DFT results

* Se10 Sn3 Ti1 Zr1 in Cm: r²SCAN+D3(BJ) electronic density of states near the Fermi level (within about 0.4 eV) 0.171 states/eV per atom, energy relative to the composition-weighted average of Zr2Sn3Se10 and Ti2Sn3Se10 in their C2/m forms 1.327 meV/atom
* CuInSe2 in P-4m2, Pb substituting for In, 1 in 8: WC (remark: doubtful: it includes the strain energy of another functional's geometry) energy of substitution 1.01 eV
* Au3 Cu1 in P4/mmm, under +1.5% of biaxial strain in the (001) plane: optB88-vdW electronic density of states near the Fermi level (within about 0.4 eV) 0.281 states/eV per atom
* CdCl2-type NiCl2 in R-3m, Se-on-Cl substitution (Se_{Cl}), under -4.5% of biaxial strain in the (0001) plane, 12.5% Se: PBE+D3(BJ) total magnetic moment per cell 7 μB, max. atomic spin moment m_s 1.410 μB